DFT-PBEsol predicts that PtRhSi2Ti2 (No. 187) has a theoretical density of 8.879 g/cc, an average nearest-neighbor distance of 2.512 angstrom, a lattice parameter a of 4.254 angstrom, a c-axis length of 5.370 angstrom and an average distance from the Si site to its 11 nearest neighbors of 2.685 angstrom.